Simulation summary

MnAsSe₄ (C2/m), 2D sheet, 1 layer; PBEsol+DMFT; calculated E_g 0.00 eV